Calculated properties

At the rev-vdW-DF2//r²SCAN+rVV10 level, the reaction H2(g) + Cl* → H* + HCl(g) (exchange with a surface group; the two bonds swap partners) at a surface Si atom on otherwise H-covered 3C-SiC(001)-2×1 (a neighbouring Si bears H, 1.52 nm² cell) (remark: not checked against measurements) shows an activation energy from the adsorbed state of 2.04 eV, an apparent barrier referenced to separated reactants of 2.00 eV and a reverse reaction barrier relative to the adsorbed product state of 1.35 eV. According to HSE06-D3(BJ)//r²SCAN+rVV10, the reaction O-Sn(NMe2)2(OH)* + H2O → O-Sn(NMe2)(OH)2* + HNMe2 (co-reactant's ligand exchange; following O-H* + Sn(NMe2)4 → O-Sn(NMe2)3* + HNMe2 and then O-Sn(NMe2)3* + H2O → O-Sn(NMe2)2(OH)* + HNMe2; the grafted Sn is bonded to one O of the surface) on α-cristobalite SiO2(101) with 4.9 single silanols per nm² (1.63 nm² cell) (remark: r2SCAN+rVV10 missed its lab check on barriers) has an activation energy from the adsorbed state of 0.44 eV, an E(TS) − E(separated reactants) of -0.35 eV, a reverse barrier height measured from the adsorbed product state of 0.95 eV and an effective barrier with desorption included (largest climb from any state to a later one along the reaction path) of 1.13 eV. According to HSE06-D3(BJ)//r²SCAN+rVV10, the etch step (*Ge)(*Si)(*SiCl)SiCl + Cl(g) → (*Si)(*SiCl)SiCl2 + *Ge• (Cl• breaking the Si-Ge back bond, from the Si side; Ge in place of one of the site's Si neighbours) on Si(100)-(2×1), with one Cl on each dimer atom (1.18 nm² cell) (remark: this method missed its lab check on barriers; its electronic state is in doubt; other bonds change too; semilocal DFT tends to lower or remove radicals' barriers; the etchant has already bound at the start; the path was followed in a higher electronic state; the saddle may be that of another motion) has an activation energy from an intermediate of 0.51 eV and a maximum energy climb along the reaction path, from any state to a later one of 0.51 eV. According to rev-vdW-DF2//r²SCAN+rVV10, the etch step *TaF3 + *F → TaF4(g) (the Ta is an adatom, and takes F from the terrace) on Ta(110) with 3.3×10¹⁴ F/cm² on its terrace (1.23 nm² cell) (remark: not checked against measurements; a lower path may exist; its electronic state is in doubt) has a reaction barrier with respect to the path's starting point of 0.75 eV. At the RPBE//r²SCAN+rVV10 level, the etch step (*Ge)Si(OH)3 + H2O(g) → *GeH + Si(OH)4(g) (H2O breaking the last Si-Ge back bond) on Ge(111), with one H on each top Ge atom (1.25 nm² cell) (remark: r2SCAN+rVV10 missed its lab check on barriers) shows an activation energy from the adsorbed state of 1.18 eV, a ΔE‡ measured from the separated reactants of 0.99 eV and an activation energy of the reverse reaction starting from the adsorbed products of 1.72 eV. At the HSE06-D3(BJ)//r²SCAN+rVV10 level, the reaction O-In(acac)2* + H2O → O-In(OH)(acac)* + Hacac (co-reactant's ligand exchange; following O-H* + In(acac)3 → O-In(acac)2* + Hacac; the grafted In is bonded to one O and one OH of the surface) on hydroxylated (0001) surface of wurtzite-type ZnO, bearing 5.6 bridging OH groups per square nanometre (1.08 nm² cell) (remark: r2SCAN+rVV10 missed its lab check on barriers; a lower path may exist; the polar slab has an unscreened field) shows an activation barrier relative to an intermediate of 1.03 eV, an apparent barrier referenced to separated reactants of -0.08 eV, an E_b,rev from an intermediate state of 1.00 eV and an overall reaction barrier, maximum energy rise from any state to a subsequent state, including product desorption of 1.88 eV. According to rev-vdW-DF2//r²SCAN+rVV10, the etch step (*Si)GeF3 + HF(g) → *SiH + GeF4(g) (HF breaking the last Ge-Si back bond; once the site has reacted with 2 F2) on F/Si0.5Ge0.5(100)-(2×1) at a coverage of one F on each dimer atom (at the Ge that starts bonded to F at 1.70, F at 1.76, F at 1.76, F at 2.27 and Si at 2.37 Å, whose 2.37 Å bond breaks, 1.22 nm² cell) (remark: r2SCAN+rVV10 missed its lab check on barriers; one random arrangement of the alloy) has an activation energy from the adsorbed state of 1.90 eV, a ΔE‡ measured from the separated reactants of 1.61 eV and an effective barrier (largest energy rise from an earlier to a later state along the pathway, including desorption) of 1.90 eV. At the RPBE//r²SCAN+rVV10 level, the reaction N-WCl4* + N2H4 → N-WCl3(NHNH2)* + HCl (co-reactant's ligand exchange; following N-H* + WCl5 → N-WCl4* + HCl; the grafted W is bonded to one N of the surface; one surface proton has also moved) on NH2/NH-terminated β-Si3N4(0001) (6.0 NH2 nm⁻², 6.0 NH nm⁻²) (1.50 nm² cell) (remark: r2SCAN+rVV10 missed its lab check on barriers; a lower path may exist) shows an E_a, largest rise from a local minimum to a saddle point of 1.21 eV, an apparent barrier referenced to separated reactants of 0.78 eV, an E_b,rev from an intermediate state of 0.98 eV and an overall reaction barrier, maximum energy rise from any state to a subsequent state, including product desorption of 1.21 eV. At the r²SCAN+rVV10 level, the reaction SnH4(g) → SnH3* + H* (dissociative adsorption; SnH3 goes to the Ge atom and H to the Sn atom) at neighbouring atoms of two dimers in one row (bare Ge and bare Sn) on bare germanium (001) wafer surface, 2×1 reconstructed (2.56 nm² cell) (remark: this method missed its lab check on barriers; a barrierless path may exist; a lower path may exist; may be too high, as neighbouring dimers tilt alike at a saddle) shows an activation energy from the adsorbed state of 0.81 eV, an apparent barrier referenced to separated reactants of 0.29 eV and an activation energy for the back reaction of 0.32 eV. According to r²SCAN+rVV10, the etch step (*NH)2(*O)Si(OH) + HF(g) + H2O(g) → (*NH)2SiF(OH) + *OH + H2O(g) (HF breaking the Si-O back bond, with H2O as the proton's relay) on a-Si2N2O (1.7 NH2 nm⁻², 3.4 OH nm⁻², 3.4 NH nm⁻²) (at the Si that starts bonded to O at 1.62, O at 1.66, N at 1.70 and N at 1.73 Å, whose 1.66 Å bond breaks, 1.18 nm² cell) (remark: this method missed its lab check on barriers; a lower path may exist; its edge-sharing tetrahedra may be unusually reactive; one patch of a glass that a learned potential made; one site of one small amorphous model; the surface is metastable, as it has a lower form) has an activation energy from the adsorbed state of 2.31 eV, a ΔE‡ measured from the separated reactants of 0.67 eV and an activation energy of the reverse reaction starting from the adsorbed products of 2.18 eV. According to rev-vdW-DF2 on r²SCAN+rVV10 geometries, the reaction In-O + NH3 → In-NH2 + H-O of one molecule with one In-O bond in amorphous-phase InGaZnO4 (at one 2.12 Å bond picked for a low transition state, with the attacked In bonded to 6 O, and the leaving O to 1 Zn and 2 In at angles of 116° and 138° to the bond) (remark: barely checked against measurements; a learned potential made the glass; other bonds change too; probably about 0.2 eV too low, to judge by coupled cluster on molecules; the search is unsure in glasses with a metal; includes the molecule's move from another atom, where it may react more easily) has an E_act with respect to the molecule's most favorable state next to the bond of 0.53 eV. At the HSE06-D3(BJ)//r²SCAN+rVV10 level, the reaction H2Se(g) → SeH* + H* (dissociative adsorption; SeH goes to the Ga atom and H to the P atom) at two bonded surface atoms (bare Ga and bare P) on clean GaP(110) (1.25 nm² cell) (remark: r2SCAN+rVV10 missed its lab check on barriers) shows an activation energy from the adsorbed state of 0.74 eV, an E(TS) − E(separated reactants) of -0.37 eV and a backward energy barrier of 1.20 eV. According to RPBE//r²SCAN+rVV10, the ligand transfer F* + Si(CH3)4 → CH3* + SiF(CH3)3, which hands CH3 to a top Hf atom (originally bonded to 6 F) on amorphous HfOF2 model (1.39 nm² cell) (remark: r2SCAN+rVV10 missed its lab check on barriers; a higher saddle may lie on the way; one site of one small amorphous model; the barrier may be largely the molecule's release from another site) has an activation energy from the adsorbed state of 2.01 eV, an energy of the TS referenced to the separated reactants of 2.31 eV, an activation energy of the reverse reaction, measured from the adsorbed products of 1.32 eV and an overall activation energy with desorption included, taken as the largest climb from any state to a later one of 2.31 eV. According to HSE06-D3(BJ)//r²SCAN+rVV10, the reaction O-H* + SiH3(NiPr2) → O-SiH3* + HNiPr2 (first ligand exchange) on hydroxylated bixbyite In2O3(111) (3.4 bridging OH nm⁻²) (1.78 nm² cell) (remark: r2SCAN+rVV10 missed its lab check on barriers; a barrierless path may exist; a lower path may exist; the saddle may be that of another motion) has an activation energy from the adsorbed state of 0.35 eV, an apparent barrier referenced to separated reactants of -0.59 eV and a reverse reaction barrier relative to the adsorbed product state of 0.80 eV. According to ωB97M-V//r²SCAN+rVV10 with a CCSD(T) cluster correction, the reaction H(g) + CH3* → CH4(g) (abstraction by a radical) at a surface C atom on (110) surface of diamond covered with hydrogen except at the reaction site (a neighbouring C bears H, 1.07 nm² cell) (remark: r2SCAN+rVV10 missed its lab check on barriers) has an activation energy from the adsorbed state of 1.10 eV, an apparent barrier referenced to separated reactants of 1.09 eV, a reverse reaction barrier relative to the adsorbed product state of 2.93 eV and an overall reaction barrier, maximum energy rise from any state to a subsequent state, including product desorption of 1.10 eV. According to RPBE//r²SCAN+rVV10, the reaction AsH3(g) → AsH2* + H* (dissociative adsorption; AsH2 goes to the Al atom and H to the N atom) at two bonded surface atoms (bare Al and bare N) on bare (11-20) face of AlN (1.07 nm² cell) (remark: r2SCAN+rVV10 missed its lab check on barriers; a higher saddle may lie on the way) has an activation energy from the adsorbed state of 0.93 eV, an E(TS) − E(separated reactants) of 0.64 eV and a backward energy barrier of 1.49 eV. At the HSE06-D3(BJ)//r²SCAN+rVV10 level, the etch step CH2F2(g) → CH2F (on 1 O and 1 Ti) + F (on 1 Ti) (CH2F2 breaking its C-F bond) on bare tetragonal SrTiO3(001), TiO2-ended (1.21 nm² cell) (remark: not checked against measurements) shows an activation energy from the adsorbed state of 1.49 eV, an energy of the TS referenced to the separated reactants of 0.92 eV, an energy barrier for the back reaction of 3.16 eV and a maximum energy climb along the reaction path, from any state to a later one of 1.49 eV. At the RPBE//r²SCAN+rVV10 level, the reaction O2 → O* + O* (dissociative adsorption) on Cu(111) clean surface (0.88 nm² cell) (remark: r2SCAN+rVV10 missed its lab check on barriers) shows an activation energy from the adsorbed state of 0.15 eV, an apparent barrier referenced to separated reactants of 0.07 eV and an activation energy for the back reaction of 2.08 eV. At the r²SCAN+rVV10 level, the etch step PF3(g) → F (on 1 Al) + PF2 (on 2 Al and 1 O) (PF3 breaking its P-F bond) on adsorbate-free (1-102) surface of alpha-phase Al2O3 (1.22 nm² cell) (remark: not checked against measurements; the path starts from an adduct; the saddle covers only a later part of the step) shows an activation barrier with respect to the path's initial configuration of 0.01 eV and a ΔE‡ measured from the separated reactants of -1.96 eV. At the rev-vdW-DF2//r²SCAN+rVV10 level, the reaction SiH3(NSi2H6) → SiH3* + NSi2H6* (dissociative adsorption) on clean (-111) face of m-HfO2 (1.31 nm² cell) (remark: r2SCAN+rVV10 missed its lab check on barriers; a higher saddle may lie on the way) shows an activation energy from the adsorbed state of 0.22 eV, an E(TS) − E(separated reactants) of -1.23 eV, a backward energy barrier of 0.69 eV and a largest energy rise from any state to any later state along the reaction coordinate of 0.22 eV. According to HSE06-D3(BJ)//r²SCAN+rVV10, the reaction O-H* + WF6 → O-WF5* + HF (first ligand exchange) on hydroxylated monoclinic ZrO2(-111) surface bearing 2.3 terminal OH, 2.3 bridging OH and 2.3 H2O per nm² (1.33 nm² cell) (remark: r2SCAN+rVV10 missed its lab check on barriers; a higher saddle may lie on the way; the saddle covers only a later part of the step) has an activation energy from the adsorbed state of 0.46 eV, an E(TS) − E(separated reactants) of -1.39 eV and an effective barrier with desorption included (largest climb from any state to a later one along the reaction path) of 0.56 eV. According to r²SCAN+rVV10, the ligand transfer F* + Al(C2H5)3 → C2H5* + AlF(C2H5)2, which hands C2H5 to a top Zr atom (originally bonded to 6 F) on ZrF4 (β polymorph), (100) surface (1.54 nm² cell) (remark: this method missed its lab check on barriers; a higher saddle may lie on the way; a lower path may exist) has an activation energy from the adsorbed state of 0.07 eV, an energy of the TS referenced to the separated reactants of -0.98 eV and an activation energy of the reverse reaction, measured from the adsorbed products of 0.94 eV. At the rev-vdW-DF2//r²SCAN+rVV10 level, the ligand transfer F* + HCOOH → HCOO* + HF, which hands HCOO to a top Hf atom (originally bonded to 6 F) on amorphous HfF4 (1.39 nm² cell) (remark: r2SCAN+rVV10 missed its lab check on barriers; a lower path may exist; one site of one small amorphous model) shows an activation energy from the adsorbed state of 1.79 eV, an energy of the TS referenced to the separated reactants of 0.41 eV and an activation energy of the reverse reaction, measured from the adsorbed products of 0.83 eV. At the rev-vdW-DF2 on r²SCAN+rVV10 geometries level, the reaction Ge-Ge + CH3OH → Ge-OCH3 + H-Ge of one molecule with one Ge-Ge bond in amorphous GeSe (at the bond with the lowest transition state found) (remark: barely checked against measurements; a learned potential made the glass; probably about 0.2 eV too low, to judge by coupled cluster on molecules; a higher saddle may lie on the way) shows an E_act with respect to the molecule's most favorable state next to the bond of 0.67 eV. At the r²SCAN+rVV10 level, the reaction Na-O + H2 → Na-H + H-O of one molecule with one Na-O bond in amorphous-phase Na2Si2O5 (at the bond with the lowest transition state found) (remark: barely checked against measurements; a learned potential made the glass; probably about 0.2 eV too low, to judge by coupled cluster on molecules; the search is unsure in glasses with a metal; the attacked bond doesn't fully break) shows an E_act with respect to the molecule's most favorable state next to the bond of 1.04 eV. According to r²SCAN+rVV10, the etch step CF3I(g) → CF3 (on 1 In) + I (on 1 P) (CF3I breaking its C-I bond) on bare InP(110) (1.47 nm² cell) (remark: not checked against measurements) has an activation energy from the adsorbed state of 0.94 eV, an energy of the TS referenced to the separated reactants of 0.28 eV and an energy barrier for the back reaction of 0.96 eV. According to RPBE//r²SCAN+rVV10, the etch step HF(g) → F (on 2 Ni) + H (on 2 Ni) (HF breaking its H-F bond) on bare Ni(100) surface (0.96 nm² cell) (remark: not checked against measurements) has an activation energy from the adsorbed state of 0.31 eV, an energy of the TS referenced to the separated reactants of 0.54 eV, an energy barrier for the back reaction of 0.93 eV and a maximum energy climb along the reaction path, from any state to a later one of 0.54 eV. According to ωB97M-V//r²SCAN+rVV10, the reaction H2(g) + Cl* → H* + HCl(g) (exchange with a surface group; the molecule's H atom bonds to the surface group's Cl atom, and the rest of the molecule stays on the surface) at a surface Ga atom on otherwise uncovered (110) surface of GaSb (a neighbouring Sb bears H, 1.58 nm² cell) (remark: not checked against measurements) has an activation energy from the adsorbed state of 1.07 eV, an apparent barrier referenced to separated reactants of 0.93 eV, a reverse reaction barrier relative to the adsorbed product state of 0.30 eV and an overall reaction barrier, maximum energy rise from any state to a subsequent state, including product desorption of 1.24 eV.